First-principles data

Formula	Case	Theory	Remark	Result
SiGe (F-43m) with O on 3.12% of the Si sites (7.3×10²⁰ cm⁻³)	ordered alloy, periodic array of neutral dopants, at the undoped r2SCAN lattice, site symmetry 3m, no spin-orbit coupling	LAK on r²SCAN geometries	not checked against measurements; another form is close in energy, and other methods may prefer it	computed centroid of the lowest in-gap impurity band above the VBM 0.10 eV; computed minimum energy of the lowest impurity band in the band gap, measured from the valence band maximum -0.17 eV; computed lowest gap impurity band, upper edge above the VBM 0.21 eV; filling fraction of the lowest-lying in-gap impurity band 100 %; share on O of the lowest impurity band in the gap 9 %; O-neighbor share of the lowest in-gap impurity band 40 %
heavily arsenic-doped GaN (P63mc, 6.25% of the nitrogen replaced, 2.7×10²¹ dopant atoms/cm³)	periodic charge-neutral doping, pristine r2SCAN lattice constants, SOC not included	TASK on r²SCAN geometries	not checked against measurements; the valence band edge is ill-defined	computed centroid of the lowest in-gap impurity band above the VBM 0.20 eV; computed minimum energy of the lowest impurity band in the band gap, measured from the valence band maximum -0.11 eV; computed lowest gap impurity band, upper edge above the VBM 1.23 eV; filling fraction of the lowest-lying in-gap impurity band 100 %; share on As of the lowest impurity band in the gap 26 %; As-neighbor share of the lowest in-gap impurity band 20 %